First-principles data

| Formula | System | Theory | Remark | Result |
|---|---|---|---|---|
| am-HfO2 with a surface OH concentration of 6.7 per nm² | surface O atom (bonded to 2 H and Hf; donating an H bond to O; 3.0 Å below the adsorbate-free surface's top heavy atom) beside reacted SiBr4 (split into Br3Si (on O) and Br (on Hf)), coverage = 0.84/nm2 | HSE06 ΔSCF on r²SCAN+rVV10 geometries | its lab check passed, but had no case like this; one small patch, and a learned potential made the glass; other products may be lower | core-level O 1s binding energy (from the vacuum level of the adsorbate-free surface, calibrated to one measured line) 537.39 eV; core-level O 1s binding-energy shift (relative to the substrate's own line) 3.04 eV |
| hydroxylated w-ZnO(0001) with a bridging OH coverage of 5.6 nm⁻² | O atom (in C4H13N2OSn; bonded to H and Sn, and to Zn of the surface; donating an H bond to O) of the adsorbed product of the step O-Sn(NMe2)3* + H2O → O-Sn(NMe2)2(OH)* + HNMe2 (earlier: Sn(NMe2)4 binds at O-H and loses NMe2 as HNMe2), coverage = 0.92/nm2 | PBEsol ΔSCF on r²SCAN+rVV10 geometries | its lab check passed, but had no case like this; the slab has an unscreened polarization field; the slab's own field lowers the top's lines by roughly 0.2 eV against the substrate's; the product may have lower forms | core-level O 1s binding energy (from the vacuum level of the adsorbate-free surface, calibrated to one measured line) 534.30 eV; core-level O 1s binding-energy shift (relative to the substrate's own line) 0.77 eV |
| α-cristobalite SiO2(101) surface with 4.9 single silanol groups per nm² | surface O atom (bonded to Si, and to Al of the adsorbate; 0.3 Å below the adsorbate-free surface's top heavy atom) beside the adsorbed product of the step O-AlMe2* + N2H4 → O-AlMe(NHNH2)* + CH4 (earlier: AlMe3 monomer binds at O-H and loses Me as CH4), coverage = 0.61/nm2 | PBEsol ΔSCF on r²SCAN+rVV10 geometries | its lab check passed, but had no case like this; the product may have lower forms | core-level O 1s binding energy (from the vacuum level of the adsorbate-free surface, calibrated to one measured line) 536.85 eV; core-level O 1s binding-energy shift (relative to the substrate's own line) -1.09 eV |
| bare cubic TaN(100), distorted | O atom (bonded to C; one of 2 alike) of intact adsorbed dicobalt hexacarbonyl tert-butylacetylene, coverage 0.65 per nm² | RPBE ΔSCF on r²SCAN+rVV10 geometries | its lab check passed, but had no case like this; the thin slab distorts; the surface is metastable, as it has a lower form; a lower magnetic state wasn't used; partly dissociated, with a bond stretched by over 18%; the slab is probably too thin, so it may be 0.4 eV off; a charge-transfer final state, so the main line may lie higher | core-level O 1s binding energy (from the Fermi level, calibrated to one measured line) 532.61 eV |
| pristine bixbyite-type In2O3(111) | O atom (bonded to H and C, and to In of the surface; donating an H bond to O) of intact adsorbed EtOH, coverage = 0.56/nm2 | PBEsol ΔSCF on r²SCAN+rVV10 geometries | - | core-level O 1s binding energy (from the vacuum level of the adsorbate-free surface, calibrated to one measured line) 538.05 eV; core-level O 1s binding-energy shift (relative to the substrate's own line) 2.94 eV |
| bare (0001) surface of α-Al2O3 | surface O atom (bonded to 3 Al, and to Si of the adsorbate; 0.1 Å above the adsorbate-free surface's top heavy atom) beside intact adsorbed SiF2, coverage = 0.73/nm2 | HSE06 ΔSCF on r²SCAN+rVV10 geometries | its lab check passed, but had no case like this; partly dissociated, with a bond stretched by over 18%; at best metastable, as a reacted form is lower | core-level O 1s binding energy (from the vacuum level of the adsorbate-free surface, calibrated to one measured line) 536.83 eV; core-level O 1s binding-energy shift (relative to the substrate's own line) 1.59 eV |
| bare anatase-phase TiO2 (101) substrate | surface O atom (bonded to 2 Ti, and to Ta of the adsorbate; level with the adsorbate-free surface's top heavy atom; one of 2 alike) beside the adsorbed product of the step Ta(NMe2)5 → Ta(NMe2)4* + NMe2*, coverage = 0.86/nm2 | HSE06 ΔSCF on r²SCAN+rVV10 geometries | its lab check passed, but had no case like this; the product may have lower forms | core-level O 1s binding energy (from the vacuum level of the adsorbate-free surface, calibrated to one measured line) 535.86 eV; core-level O 1s binding-energy shift (relative to the substrate's own line) 0.22 eV |
| adsorbate-free Ru(0001) | O atom (in CO; bonded to C) of the adsorbed product of the step W(CO)6 → W(CO)5* + CO*, coverage = 0.99/nm2 | r²SCAN ΔSCF on r²SCAN+rVV10 geometries | its lab check passed, but had no case like this; the product may have lower forms | core-level O 1s binding energy (from the Fermi level, calibrated to one measured line) 531.71 eV |
| pristine monoclinic ZrO2(-111) | surface O atom (bonded to 3 Zr, and to Hf of the adsorbate; 0.3 Å below the adsorbate-free surface's top heavy atom) beside intact adsorbed HfI4, coverage = 0.75/nm2 | r²SCAN ΔSCF on r²SCAN+rVV10 geometries | its lab check passed, but had no case like this | core-level O 1s binding energy (from the vacuum level of the adsorbate-free surface, calibrated to one measured line) 535.21 eV; core-level O 1s binding-energy shift (relative to the substrate's own line) 0.07 eV; initial-state part of the O 1s shift (relative to the substrate's own line) 0.12 eV; final-state (screening) part of the O 1s shift (relative to the substrate's own line) -0.05 eV |
| clean (100)-oriented MgO surface | O atom (bonded to H and C, and to Mg of the surface; donating an H bond to O) of intact adsorbed iPrOH, coverage = 0.71/nm2 | HSE06 ΔSCF on r²SCAN+rVV10 geometries | - | core-level O 1s binding energy (from the vacuum level of the adsorbate-free surface, calibrated to one measured line) 537.10 eV; core-level O 1s binding-energy shift (relative to the substrate's own line) 3.40 eV |
| clean (111)-oriented Cu2O surface | surface O atom (bonded to H and 3 Cu; 0.2 Å below the adsorbate-free surface's top heavy atom) beside intact adsorbed HCOOH, coverage = 0.81/nm2 | HSE06 ΔSCF on r²SCAN+rVV10 geometries | its lab check passed, but had no case like this; another termination may be more stable; the surface is metastable, as it has a lower form; partly dissociated, with a bond stretched by over 18%; includes a rearrangement of the slab | core-level O 1s binding energy (from the vacuum level of the adsorbate-free surface, calibrated to one measured line) 536.05 eV; core-level O 1s binding-energy shift (relative to the substrate's own line) 0.38 eV |
| pristine β-Ga2O3(010) | surface O atom (bonded to 3 Ga, and to Al of the adsorbate; 0.1 Å above the adsorbate-free surface's top heavy atom) beside reacted AlMe2(OiPr) (split into C4H10AlO (on Ga and O) and CH3 (on Ga)), coverage = 0.73/nm2 | HSE06 ΔSCF on r²SCAN+rVV10 geometries | its lab check passed, but had no case like this; the surface is metastable, as it has a lower form; other products may be lower | core-level O 1s binding energy (from the vacuum level of the adsorbate-free surface, calibrated to one measured line) 536.35 eV; core-level O 1s binding-energy shift (relative to the substrate's own line) 0.06 eV |
| (010)-oriented monoclinic HfO2 between two (001)-oriented TiN electrodes with O added at an areal density of 7.5 nm⁻² | O atom (bonded to 2 Ti at 1.92 to 2.11 Å and 1 Hf at 2.07 Å; 2.9 Å from the defect's centre; 1.8 Å into the monoclinic HfO2(010) from the electrode's outer plane) at N on O's site (1.5 Å into the monoclinic HfO2(010) from the electrode's outer plane) in a stack | r²SCAN ΔSCF | atoms' shifts narrowly missed their lab check; one small model of the interface; includes a wider rearrangement of the stack; the oxide's binding energies are probably too high | core-level O 1s binding energy (from the Fermi level, calibrated to one measured line) 529.43 eV |
| AlN(0001) with 0.75 ML OH and 0.25 ML H2O together capping every top Al atom | surface O atom (bonded to H and Al; accepting an H bond from O; level with the adsorbate-free surface's top heavy atom) beside reacted acetic acid (split into C2H3O2 (on Al) and H (on O)), coverage = 1.00/nm2 | HSE06 ΔSCF on r²SCAN+rVV10 geometries | its lab check passed, but had no case like this; the slab has an unscreened polarization field; the surface is metastable, as it has a lower form; the slab's own field lowers the top's lines by roughly 0.55 eV against the substrate's; other products may be lower | core-level O 1s binding energy (from the vacuum level of the adsorbate-free surface, calibrated to one measured line) 536.14 eV |
| am-Ta2O5 with a surface OH concentration of 4.7 per nm² | O atom (in C4H10AlO; bonded to C and Al; accepting an H bond from O) of the adsorbed product of the step O-H* + AlMe2(OiPr) → O-AlMe(OiPr)* + CH4, coverage = 0.79/nm2 | PBEsol ΔSCF on r²SCAN+rVV10 geometries | its lab check passed, but had no case like this; one small patch, and a learned potential made the glass; the surface is metastable, as it has a lower form; the product may have lower forms | core-level O 1s binding energy (from the vacuum level of the adsorbate-free surface, calibrated to one measured line) 535.79 eV; core-level O 1s binding-energy shift (relative to the substrate's own line) 0.45 eV |
| am-InGaZnO4 with a surface OH concentration of 6.9 per nm² | surface O atom (bonded to Ga and In, and to Hf of the adsorbate; 0.3 Å below the adsorbate-free surface's top heavy atom) beside the adsorbed product of the step O-Hf(NEtMe)3* + H2O → O-Hf(NEtMe)2(OH)* + HNEtMe (earlier: Hf(NEtMe)4 binds at O-H and loses NEtMe as HNEtMe), coverage = 0.86/nm2 | PBEsol ΔSCF on r²SCAN+rVV10 geometries | its lab check passed, but had no case like this; one small patch, and a learned potential made the glass; the surface is metastable, as it has a lower form; the product may have lower forms | core-level O 1s binding energy (from the vacuum level of the adsorbate-free surface, calibrated to one measured line) 535.06 eV; core-level O 1s binding-energy shift (relative to the substrate's own line) 0.41 eV |